Relaxed structures from a DFT study of these cases:
- an O vacancy with added H near the interface of SiO2 on the polar faces of 4H-SiC
- an O vacancy near the interface of SiO2 on the polar faces of 4H-SiC

They can include metastable forms and reference structures, such as a clean host or a free molecule. Learned potentials proposed many of the starting structures, and made any amorphous part.

A periodic cell (C91H9O62Si120, charge +3), relaxed in HSE06:
282
Lattice="11.0972 0 0 -0.4268 11.089 0 -0.8096 0.6209 25.9901" pbc="T T T"
C 4.054 4.638 0.514
C 7.965 1.035 0.743
C 4.916 1.642 0.667
C 0.967 5.3 0.73
C 6.159 6.863 0.709
C 3.174 7.627 0.654
C 8.28 9.023 0.726
C 10.85 0.102 0.79
C 1.883 2.383 0.773
C 10.015 3.051 0.8
C 7.032 3.887 0.776
C 9.177 6.061 0.823
C 0.181 8.282 0.82
C 5.302 9.818 0.795
C 2.306 10.554 0.783
Si 2.748 5.846 1.198
Si 3.617 2.908 1.268
Si 5.738 5.126 1.311
Si 7.032 10.324 1.304
Si 1.46 0.677 1.414
Si 6.598 2.177 1.361
Si 0.607 3.582 1.411
Si 8.729 4.317 1.416
Si 7.853 7.31 1.381
Si 4.885 8.086 1.363
Si 1.89 8.801 1.381
Si 9.983 9.481 1.42
Si 4.044 11.048 1.396
Si 9.62 1.374 1.531
Si -0.23 6.574 1.459
C 2.75 5.842 3.13
C 6.596 2.148 3.236
C 3.619 2.9 3.173
C 5.729 5.11 3.198
C 7.877 7.317 3.246
C 4.881 8.071 3.228
C 1.906 8.804 3.245
C 7.036 10.31 3.203
C 1.468 0.667 3.271
C 9.605 1.387 3.346
C 0.619 3.61 3.272
C 8.735 4.353 3.273
C -0.223 6.569 3.299
C 10.002 9.519 3.276
C 4.033 11.036 3.252
Si 2.341 4.127 3.838
Si 4.451 6.338 3.835
Si 6.174 0.429 3.876
Si 3.186 1.182 3.874
Si 0.212 1.898 3.939
Si 8.297 2.632 3.906
Si 5.312 3.386 3.853
Si 10.444 4.842 3.909
Si 7.438 5.591 3.869
Si 1.497 7.068 3.867
Si 9.582 7.799 3.907
Si 6.594 8.569 3.854
Si 3.61 9.304 3.882
Si 0.621 10.025 3.9
Si 8.727 10.749 3.918
C 5.318 3.379 5.742
C 2.347 4.126 5.736
C 7.446 5.595 5.749
C 4.458 6.342 5.727
C 1.498 7.073 5.749
C 6.595 8.566 5.74
C 6.174 0.417 5.756
C 3.187 1.174 5.762
C 0.205 1.898 5.8
C 8.3 2.631 5.775
C 10.446 4.849 5.776
C 9.59 7.808 5.776
C 3.612 9.304 5.762
C 0.626 10.03 5.78
C 8.729 10.755 5.785
Si 1.486 0.67 6.41
Si 9.583 1.396 6.393
Si 6.589 2.138 6.382
Si 3.618 2.894 6.389
Si 0.645 3.63 6.387
Si 8.732 4.361 6.38
Si 5.734 5.11 6.362
Si 2.768 5.844 6.385
Si -0.211 6.579 6.377
Si 7.87 7.328 6.368
Si 4.89 8.066 6.373
Si 1.912 8.798 6.394
Si 10.015 9.531 6.407
Si 7.02 10.278 6.401
Si 4.041 11.027 6.394
C 5.735 5.112 8.238
C -0.203 6.586 8.246
C 7.872 7.336 8.236
C 1.486 0.674 8.292
C 9.584 1.394 8.259
C 6.588 2.128 8.258
C 3.621 2.889 8.281
C 0.652 3.632 8.257
C 8.738 4.36 8.252
C 2.767 5.845 8.274
C 4.896 8.066 8.26
C 1.914 8.8 8.276
C 10.019 9.538 8.285
C 7.023 10.283 8.284
C 4.041 11.025 8.283
Si 10.049 3.109 8.847
Si 7 3.859 8.834
Si 9.173 6.118 8.822
Si 7.88 0.921 8.913
Si 4.891 1.657 8.932
Si 1.917 2.406 8.919
Si 4.043 4.613 8.909
Si 1.061 5.35 8.905
Si 6.176 6.83 8.876
Si 3.196 7.569 8.906
Si 0.206 8.304 8.9
Si 8.304 9.05 8.902
Si 5.318 9.788 8.91
Si 2.338 10.526 8.909
Si -0.657 11.269 8.906
C 10.063 3.098 10.707
C 6.994 3.847 10.685
C 9.177 6.124 10.669
C 7.885 0.926 10.823
C 1.917 2.416 10.823
C 4.051 4.617 10.812
C 1.063 5.348 10.81
C 6.185 6.827 10.766
C 3.204 7.574 10.806
C 0.205 8.3 10.79
C 8.305 9.051 10.798
C 5.322 9.79 10.808
C 2.335 10.53 10.795
C -0.66 11.279 10.796
C 4.889 1.658 10.858
Si 8.743 4.358 11.085
Si 1.479 0.682 11.392
Si 9.593 1.43 11.439
Si 6.613 2.165 11.445
Si 0.615 3.631 11.443
Si 5.784 5.095 11.374
Si 2.775 5.85 11.431
Si -0.243 6.565 11.388
Si 7.897 7.3 11.373
Si 4.923 8.058 11.418
Si 1.909 8.804 11.404
Si 10.025 9.547 11.389
Si 7.027 10.285 11.43
Si 4.034 11.005 11.447
Si 3.61 2.913 11.478
C 8.75 4.342 12.81
C 1.481 0.688 13.258
C 5.832 5.083 13.262
C 2.798 5.87 13.334
C -0.264 6.535 13.294
C 7.922 7.269 13.271
C 4.954 8.048 13.336
C 1.901 8.805 13.289
C 10.032 9.562 13.266
C 7.026 10.286 13.334
C 9.585 1.456 13.418
C 6.626 2.174 13.399
C 3.591 2.936 13.441
C 0.577 3.642 13.404
C 4.03 10.986 13.369
Si 10.205 4.8 13.836
Si 7.652 5.441 13.78
Si 9.616 7.812 13.829
Si 6.162 0.426 13.949
Si 3.175 1.163 13.908
Si 8.366 2.886 13.862
Si 5.351 3.42 13.943
Si 4.564 6.308 13.871
Si 1.442 7.078 13.881
Si 6.68 8.519 13.926
Si 3.611 9.206 13.943
Si 0.637 10.051 13.871
Si 8.741 10.779 13.917
Si 0.219 1.895 13.952
Si 2.261 4.217 14.024
C 8.732 4.41 15.127
H 1.31 7.158 15.335
O 4.772 6.198 15.52
O 9.558 7.937 15.469
O 0.703 10.241 15.532
O 5.942 0.407 15.602
O 2.971 1.073 15.553
O 0.386 1.694 15.634
O 5.478 3.632 15.591
O 6.994 8.547 15.573
O 3.563 8.86 15.564
O 8.731 10.508 15.56
O 2.031 4.552 15.655
Si 1.517 0.616 16.12
Si 8.491 8.987 16.081
H 8.72 4.455 16.212
Si 5.19 4.953 16.467
H 10.127 1.613 16.959
Si 3.349 8.205 17.011
Si 2.428 5.214 17.078
Si 6.059 0.528 17.163
O 2.461 6.852 17.156
O 3.906 4.655 17.415
O 7.021 1.734 17.571
O 6.295 5.325 17.595
O 1.754 0.564 17.75
O 8.735 8.892 17.674
O 9.68 1.341 17.772
O 4.728 7.953 17.834
O 6.067 10.237 17.848
O 2.707 9.459 17.853
O 4.494 0.913 17.987
O 1.557 4.614 18.317
Si 8.401 2.07 18.376
Si 2.602 10.935 18.398
O 8.644 3.67 18.485
O 8.961 6.381 18.688
Si 5.644 8.929 18.712
Si 8.443 7.887 18.865
O 5.537 3.382 19.136
Si 5.856 4.984 19.143
O 6.891 8.054 19.247
Si 4.56 2.164 19.259
O 3.032 2.608 19.388
Si 8.648 4.971 19.449
Si 1.906 3.757 19.644
H 4.777 5.778 19.717
O 8.137 1.405 19.835
O 4.921 9.541 20.017
O 2.716 10.881 20.024
O 7.172 5.141 20.08
O 0.556 3.021 20.155
O 9.285 8.492 20.17
O 5.181 1.217 20.396
O 9.728 4.773 20.624
Si 4.223 10.801 20.723
O 2.445 4.707 20.866
Si 8.581 1.241 21.347
Si -0.487 3.585 21.267
Si 9.657 9.499 21.271
O 9.038 10.899 21.443
O 9.631 2.387 21.735
O 1.023 6.726 21.774
Si 1.668 5.266 22.174
O 7.318 1.056 22.315
O -0.314 9.053 22.278
O 4.578 10.674 22.277
O 0.422 4.233 22.455
Si 0.201 7.548 22.873
O 9.927 6.783 23.234
Si 5.618 11.57 23.171
O 2.518 5.549 23.509
H -0.079 10.462 23.628
O 5.172 1.577 23.904
O 8.84 4.428 24.102
O 1.138 7.913 24.106
O 4.032 3.707 24.206
O 9.802 2.023 24.337
O 5.056 5.996 24.313
O 3.938 8.203 24.285
O 6.665 8.259 24.277
O 2.316 10.088 24.304
O 8.717 10.355 24.335
O -0.023 11.163 24.306
O 2.582 1.579 24.381
O 6.194 10.677 24.352
Si 9.555 5.847 24.521
Si 3.658 5.19 24.629
Si 4.03 2.241 24.803
Si 5.316 7.508 24.844
Si 2.46 8.547 24.824
Si 7.302 9.651 24.892
Si 1.574 11.313 24.987
Si 9.525 11.641 24.974
Si 8.81 3.116 25.084
O 7.499 2.083 25.345
O -0.115 5.687 25.301
O 8.504 6.732 25.371
H 0.992 3.025 25.669
H 6.26 4.504 25.672
H -0.657 8.842 25.719
H 4.469 10.45 25.693

A periodic cell (C91H9O62Si120, charge +2, net moment 1 μB), relaxed in HSE06:
282
Lattice="11.0972 0 0 -0.4268 11.089 0 -0.8096 0.6209 25.9901" pbc="T T T"
C 4.051 4.623 0.513
C 7.966 1.018 0.737
C 4.911 1.628 0.661
C 0.964 5.282 0.734
C 6.154 6.844 0.712
C 3.171 7.609 0.655
C 8.275 9.006 0.719
C 10.854 0.086 0.783
C 1.881 2.368 0.772
C 10.015 3.033 0.803
C 7.03 3.87 0.775
C 9.177 6.044 0.819
C 0.178 8.264 0.819
C 5.3 9.802 0.79
C 2.3 10.535 0.766
Si 2.746 5.832 1.195
Si 3.616 2.894 1.261
Si 5.733 5.11 1.305
Si 7.031 10.306 1.293
Si 1.459 0.659 1.404
Si 6.595 2.159 1.35
Si 0.605 3.566 1.409
Si 8.729 4.3 1.408
Si 7.851 7.295 1.371
Si 4.88 8.069 1.355
Si 1.887 8.785 1.371
Si 9.979 9.466 1.407
Si 4.037 11.031 1.38
Si 9.623 1.355 1.523
Si -0.233 6.558 1.455
C 2.749 5.829 3.131
C 6.595 2.134 3.23
C 3.618 2.888 3.171
C 5.728 5.096 3.196
C 7.876 7.304 3.241
C 4.88 8.059 3.225
C 1.904 8.791 3.241
C 7.035 10.296 3.197
C 4.031 11.022 3.243
C 1.469 0.653 3.266
C 9.605 1.372 3.343
C 0.619 3.595 3.274
C 8.735 4.34 3.27
C -0.223 6.556 3.298
C 10 9.506 3.27
Si 5.312 3.373 3.847
Si 2.341 4.115 3.834
Si 4.45 6.326 3.83
Si 6.594 8.556 3.846
Si 6.172 0.415 3.866
Si 3.186 1.169 3.866
Si 0.212 1.884 3.933
Si 8.297 2.619 3.898
Si 10.444 4.829 3.904
Si 7.438 5.579 3.862
Si 1.496 7.056 3.862
Si 9.581 7.787 3.9
Si 3.608 9.292 3.874
Si 0.619 10.012 3.893
Si 8.725 10.735 3.911
C 6.173 0.407 5.75
C 5.318 3.37 5.739
C 2.348 4.117 5.734
C 7.447 5.586 5.745
C 4.458 6.333 5.725
C 1.498 7.064 5.747
C 6.596 8.556 5.735
C 3.187 1.164 5.757
C 0.205 1.888 5.797
C 8.3 2.621 5.77
C 10.446 4.84 5.773
C 9.59 7.798 5.772
C 3.612 9.295 5.758
C 0.625 10.021 5.775
C 8.729 10.745 5.781
Si 1.486 0.66 6.405
Si 9.583 1.386 6.388
Si 6.59 2.128 6.376
Si 3.618 2.885 6.385
Si 0.645 3.621 6.382
Si 8.732 4.352 6.375
Si 5.735 5.101 6.357
Si 2.768 5.836 6.381
Si -0.211 6.57 6.372
Si 7.87 7.319 6.362
Si 4.89 8.057 6.368
Si 1.912 8.79 6.389
Si 10.015 9.522 6.402
Si 7.02 10.269 6.395
Si 4.041 11.018 6.388
C 8.739 4.354 8.247
C 5.736 5.106 8.234
C -0.202 6.58 8.242
C 7.873 7.33 8.232
C 1.487 0.668 8.288
C 9.584 1.388 8.255
C 6.589 2.122 8.253
C 3.622 2.883 8.277
C 0.653 3.626 8.253
C 2.768 5.839 8.271
C 4.896 8.06 8.257
C 1.915 8.795 8.272
C 10.02 9.532 8.281
C 7.024 10.278 8.28
C 4.043 11.019 8.279
Si 10.05 3.104 8.844
Si 7.001 3.853 8.83
Si 9.174 6.113 8.819
Si 7.881 0.916 8.91
Si 4.892 1.652 8.929
Si 1.919 2.4 8.916
Si 4.044 4.607 8.905
Si 1.062 5.345 8.902
Si 6.177 6.825 8.873
Si 3.197 7.565 8.903
Si 0.208 8.299 8.897
Si 8.305 9.045 8.899
Si 5.32 9.783 8.907
Si 2.34 10.521 8.906
Si -0.656 11.264 8.902
C 10.065 3.095 10.703
C 6.996 3.845 10.681
C 9.179 6.122 10.665
C 7.887 0.924 10.819
C 1.919 2.414 10.819
C 4.052 4.615 10.807
C 1.065 5.347 10.806
C 6.187 6.825 10.761
C 3.206 7.572 10.803
C 0.207 8.298 10.787
C 8.307 9.049 10.795
C 5.324 9.788 10.805
C 2.338 10.528 10.792
C -0.659 11.276 10.791
C 4.891 1.657 10.856
Si 8.746 4.356 11.082
Si 1.481 0.68 11.389
Si 9.595 1.428 11.438
Si 6.616 2.163 11.444
Si 0.617 3.63 11.441
Si 5.786 5.093 11.37
Si 2.777 5.849 11.429
Si -0.242 6.564 11.388
Si 7.899 7.299 11.372
Si 4.926 8.057 11.418
Si 1.912 8.803 11.404
Si 10.027 9.546 11.388
Si 7.028 10.285 11.431
Si 4.037 11.003 11.448
Si 3.612 2.912 11.478
C 8.753 4.343 12.806
C 1.484 0.69 13.251
C 5.834 5.084 13.255
C 2.801 5.872 13.331
C -0.262 6.537 13.293
C 7.924 7.27 13.267
C 4.958 8.05 13.332
C 1.904 8.807 13.288
C 10.035 9.564 13.262
C 7.026 10.289 13.333
C 9.588 1.457 13.413
C 6.629 2.177 13.394
C 3.593 2.939 13.439
C 0.58 3.644 13.398
C 4.034 10.988 13.369
Si 10.207 4.801 13.834
Si 7.654 5.442 13.777
Si 9.617 7.816 13.833
Si 3.177 1.164 13.907
Si 0.223 1.896 13.949
Si 8.369 2.888 13.86
Si 5.355 3.423 13.942
Si 4.569 6.31 13.87
Si 1.445 7.081 13.883
Si 6.685 8.522 13.931
Si 3.616 9.208 13.947
Si 0.639 10.055 13.871
Si 8.743 10.778 13.919
Si 6.165 0.432 13.959
Si 2.261 4.222 14.027
C 8.733 4.411 15.123
H 1.314 7.162 15.335
O 2.971 1.077 15.547
O 4.783 6.2 15.512
O 9.558 7.941 15.466
O 0.705 10.25 15.527
O 5.944 0.442 15.608
O 0.397 1.704 15.623
O 5.485 3.638 15.584
O 7 8.551 15.569
O 3.573 8.864 15.562
O 8.735 10.508 15.553
O 2.022 4.57 15.651
Si 1.518 0.623 16.127
Si 8.495 8.99 16.102
H 8.72 4.457 16.208
Si 5.194 4.956 16.469
H 10.114 1.697 16.971
Si 3.371 8.227 17.025
Si 2.429 5.23 17.079
O 2.486 6.868 17.149
Si 6.063 0.567 17.177
O 3.902 4.652 17.396
O 7.017 1.779 17.58
O 6.296 5.335 17.589
O 1.759 0.584 17.747
O 8.744 8.921 17.676
O 9.662 1.394 17.766
O 4.753 7.985 17.838
O 2.717 9.486 17.843
O 6.073 10.269 17.837
O 4.492 0.947 17.994
O 1.555 4.638 18.313
Si 8.395 2.122 18.404
Si 2.598 10.952 18.413
O 8.643 3.727 18.483
O 8.966 6.444 18.702
Si 5.679 8.961 18.72
Si 8.514 7.977 18.948
O 5.529 3.417 19.146
Si 5.87 5.014 19.148
Si 4.552 2.198 19.272
O 6.925 8.109 19.261
O 3.025 2.647 19.399
Si 8.661 5.035 19.45
Si 1.894 3.794 19.657
H 4.783 5.814 19.698
O 8.126 1.47 19.856
O 4.924 9.579 20.004
O 2.72 10.906 20.03
O 7.178 5.18 20.083
O 0.546 3.061 20.163
O 9.357 8.591 20.183
O 5.17 1.252 20.409
O 9.739 4.825 20.622
Si 4.226 10.829 20.725
O 2.425 4.764 20.864
Si -0.503 3.623 21.277
Si 8.627 1.229 21.356
O 9.102 10.97 21.441
Si 9.23 9.363 21.596
O 9.599 2.457 21.753
O 1.017 6.791 21.787
Si 1.642 5.33 22.172
O 7.326 1.082 22.321
O 4.581 10.693 22.278
O -0.409 9.094 22.378
O 0.416 4.278 22.459
Si 0.154 7.626 22.862
O 9.941 6.74 23.23
Si 5.64 11.582 23.161
O 2.52 5.572 23.505
H -0.113 10.426 23.548
O 5.183 1.575 23.918
O 8.833 4.415 24.115
O 1.112 7.894 24.131
O 3.99 3.689 24.201
O 9.827 2.015 24.346
O 5.063 5.963 24.325
O 3.925 8.158 24.289
O 6.653 8.236 24.292
O 2.343 10.063 24.308
O 6.184 10.662 24.346
O -0.028 11.107 24.275
O 2.575 1.549 24.374
O 8.705 10.354 24.357
Si 9.568 5.832 24.51
Si 3.644 5.18 24.616
Si 4.017 2.221 24.791
Si 5.309 7.482 24.843
Si 2.443 8.516 24.814
Si 7.294 9.636 24.874
Si 1.557 11.276 24.956
Si 9.545 11.622 24.957
Si 8.821 3.099 25.079
O 7.509 2.065 25.345
O -0.114 5.646 25.314
O 8.523 6.723 25.372
H 0.99 3.012 25.669
H 6.259 4.491 25.67
H -0.657 8.822 25.717
H 4.468 10.43 25.688

A periodic cell (C91H9O62Si120, charge -1), relaxed in HSE06:
282
Lattice="11.0972 0 0 -0.4268 11.089 0 -0.8096 0.6209 25.9901" pbc="T T T"
C 4.055 4.638 0.509
C 3.166 7.633 0.635
C 7.963 1.059 0.733
C 4.93 1.639 0.658
C 0.968 5.31 0.728
C 6.151 6.868 0.711
C 8.265 9.04 0.701
C 10.847 0.123 0.776
C 1.883 2.388 0.773
C 10.012 3.061 0.801
C 7.029 3.898 0.787
C 9.185 6.078 0.807
C 0.18 8.298 0.813
C 5.303 9.825 0.789
C 2.314 10.568 0.774
Si 3.625 2.903 1.24
Si 2.75 5.86 1.174
Si 5.731 5.135 1.296
Si 7.851 7.33 1.347
Si 4.872 8.092 1.335
Si 1.893 8.825 1.35
Si 7.032 10.335 1.272
Si 1.454 0.667 1.39
Si 6.594 2.182 1.355
Si 0.604 3.588 1.392
Si 8.737 4.329 1.392
Si -0.227 6.592 1.442
Si 9.976 9.508 1.376
Si 4.031 11.049 1.369
Si 9.632 1.374 1.502
C 2.75 5.846 3.129
C 6.593 2.154 3.242
C 3.619 2.901 3.168
C 5.725 5.114 3.199
C 7.875 7.322 3.233
C 4.876 8.076 3.221
C 1.904 8.808 3.239
C 7.033 10.318 3.194
C 4.034 11.039 3.248
C 1.467 0.671 3.269
C 9.601 1.392 3.338
C 0.619 3.612 3.27
C 8.735 4.362 3.266
C -0.221 6.574 3.295
C 9.997 9.524 3.261
Si 5.308 3.389 3.845
Si 2.341 4.128 3.825
Si 4.447 6.344 3.824
Si 6.591 8.575 3.833
Si 6.17 0.432 3.863
Si 3.184 1.181 3.86
Si 0.209 1.898 3.925
Si 8.297 2.636 3.891
Si 10.444 4.847 3.894
Si 7.436 5.597 3.853
Si 1.498 7.074 3.854
Si 9.581 7.807 3.888
Si 3.606 9.309 3.868
Si 0.617 10.028 3.882
Si 8.725 10.753 3.9
C 5.312 3.378 5.744
C 2.344 4.123 5.735
C 7.442 5.594 5.745
C 4.454 6.342 5.728
C 1.496 7.072 5.748
C 6.591 8.565 5.733
C 6.17 0.416 5.754
C 3.184 1.172 5.762
C 0.201 1.896 5.798
C 8.296 2.631 5.771
C 10.444 4.847 5.772
C 9.586 7.806 5.769
C 3.608 9.304 5.761
C 0.622 10.028 5.775
C 8.724 10.754 5.779
Si 1.482 0.667 6.406
Si 9.579 1.394 6.387
Si 6.585 2.136 6.378
Si 3.613 2.89 6.39
Si 0.642 3.627 6.383
Si 8.728 4.359 6.373
Si 5.729 5.108 6.36
Si 2.764 5.841 6.384
Si -0.214 6.576 6.37
Si 7.866 7.326 6.359
Si 4.886 8.066 6.369
Si 1.909 8.797 6.389
Si 10.011 9.53 6.399
Si 7.015 10.276 6.395
Si 4.037 11.026 6.391
C 8.734 4.353 8.248
C 5.726 5.105 8.24
C -0.208 6.577 8.244
C 7.865 7.328 8.231
C 1.481 0.667 8.293
C 9.578 1.387 8.257
C 6.581 2.122 8.259
C 3.614 2.881 8.287
C 0.648 3.623 8.26
C 2.761 5.835 8.28
C 4.889 8.061 8.26
C 1.91 8.794 8.277
C 10.013 9.531 8.28
C 7.015 10.277 8.283
C 4.036 11.02 8.286
Si 6.994 3.853 8.836
Si 9.167 6.11 8.823
Si 7.875 0.915 8.917
Si 4.883 1.649 8.947
Si 1.912 2.396 8.934
Si 10.044 3.101 8.852
Si 4.035 4.6 8.923
Si 1.055 5.34 8.916
Si 6.167 6.824 8.882
Si 3.191 7.56 8.912
Si 0.201 8.295 8.9
Si 8.297 9.042 8.899
Si 5.309 9.782 8.92
Si 2.334 10.52 8.919
Si -0.662 11.262 8.91
C 10.058 3.085 10.71
C 6.988 3.839 10.683
C 9.169 6.112 10.668
C 7.88 0.918 10.822
C 1.909 2.4 10.84
C 4.039 4.594 10.829
C 1.056 5.33 10.823
C 6.171 6.817 10.769
C 3.198 7.557 10.809
C 0.198 8.285 10.784
C 8.294 9.037 10.788
C 5.308 9.78 10.819
C 2.331 10.518 10.803
C -0.666 11.267 10.797
C 4.88 1.647 10.873
Si 8.737 4.346 11.093
Si 1.474 0.664 11.421
Si 5.774 5.082 11.387
Si -0.251 6.551 11.401
Si 7.885 7.288 11.379
Si 4.91 8.047 11.445
Si 1.903 8.788 11.413
Si 10.014 9.531 11.387
Si 7.018 10.275 11.436
Si 9.59 1.418 11.457
Si 6.607 2.158 11.457
Si 3.597 2.887 11.528
Si 0.606 3.609 11.476
Si 2.769 5.835 11.456
Si 4.023 10.996 11.491
C 8.746 4.327 12.815
C 10.015 9.54 13.245
C 1.474 0.655 13.274
C 5.82 5.064 13.26
C -0.274 6.519 13.3
C 7.905 7.253 13.265
C 1.893 8.783 13.277
C 7.018 10.274 13.316
C 9.584 1.441 13.423
C 6.621 2.17 13.383
C 0.565 3.606 13.436
C 2.793 5.851 13.352
C 4.937 8.036 13.359
C 4.021 10.978 13.411
C 3.57 2.9 13.505
Si 7.639 5.423 13.786
Si 9.597 7.799 13.836
Si 8.358 2.87 13.874
Si 10.197 4.78 13.852
Si 4.566 6.29 13.913
Si 1.436 7.067 13.899
Si 6.668 8.515 13.937
Si 0.619 10.015 13.873
Si 8.73 10.761 13.914
Si 6.171 0.424 13.982
Si 3.138 1.111 14.029
Si 0.224 1.838 14.024
Si 5.345 3.403 13.971
Si 3.588 9.199 13.998
Si 2.241 4.205 14.073
C 8.717 4.399 15.131
H 1.296 7.158 15.348
O 4.822 6.152 15.534
O 9.527 7.925 15.459
O 0.642 10.115 15.508
O 8.732 10.499 15.534
O 6.075 0.462 15.596
O 5.507 3.625 15.594
O 6.987 8.553 15.559
O 3.469 8.886 15.585
O 2.879 0.931 15.651
O 0.392 1.565 15.67
O 1.966 4.585 15.667
Si 8.478 8.991 16.107
H 8.695 4.44 16.216
Si 1.451 0.409 16.3
Si 5.173 4.908 16.525
H 10.357 1.776 17.088
Si 2.395 5.255 17.105
O 2.517 6.868 17.128
Si 3.284 8.327 17.114
Si 6.195 0.796 17.169
O 7.407 1.849 17.338
O 3.845 4.603 17.384
O 4.848 1.518 17.717
O 6.243 5.218 17.683
O 4.776 8.126 17.725
O 8.733 8.964 17.658
O 6.061 10.479 17.916
O 0.933 11.267 17.885
O 9.969 1.616 17.955
O 2.576 9.448 17.972
O 1.475 4.727 18.326
Si 8.568 2.227 18.403
O 8.689 3.85 18.535
Si 5.624 9.111 18.687
O 8.887 6.551 18.784
H 0.642 8.689 18.875
Si 8.476 8.113 19.006
Si 1.305 10.02 19.006
Si 4.417 2.205 19.122
O 2.864 2.651 19.175
O 6.879 8.257 19.235
Si 5.802 4.995 19.272
O 5.36 3.456 19.478
Si 8.625 5.137 19.524
Si 1.809 3.781 19.616
H 4.764 5.927 19.701
O 8.138 1.529 19.794
O 4.766 9.531 19.967
O 0.434 3.119 20.15
O 4.687 1.097 20.244
O 7.137 5.212 20.158
O 9.325 8.763 20.168
O 2.324 10.419 20.306
O 9.698 4.931 20.707
Si -0.748 9.973 20.71
Si 3.882 10.674 20.666
O 2.401 4.667 20.87
Si 8.649 1.199 21.29
Si -0.582 3.666 21.298
O 9.209 11.033 21.377
O 9.481 2.53 21.754
O 1.058 6.734 21.764
O -0.165 9.119 22.063
O 7.286 0.986 22.187
Si 1.628 5.275 22.166
O 4.472 10.666 22.196
O 0.378 4.26 22.488
Si 0.201 7.726 22.723
Si 5.58 11.515 23.021
O 9.99 6.855 23.222
O 2.527 5.487 23.504
O 5.19 1.538 23.847
O 1.152 7.936 24.046
O 8.842 4.497 24.134
O 9.763 2.054 24.344
O 4.136 3.705 24.25
O 5.066 6.004 24.324
O 3.935 8.202 24.289
O 6.677 8.244 24.308
O 6.15 10.643 24.256
O 2.602 1.611 24.399
O 2.393 10.141 24.367
O 8.7 10.398 24.367
O -0.006 11.258 24.362
Si 9.614 5.919 24.47
Si 3.671 5.178 24.603
Si 4.071 2.205 24.759
Si 5.312 7.524 24.831
Si 2.434 8.579 24.767
Si 7.302 9.688 24.827
Si 1.493 11.336 24.919
Si 9.625 11.645 24.897
Si 8.8 3.148 25.06
O -0.089 5.677 25.309
O 7.446 2.166 25.351
O 8.577 6.793 25.373
H 0.992 3.015 25.669
H 6.247 4.504 25.683
H -0.645 8.869 25.709
H 4.465 10.458 25.686
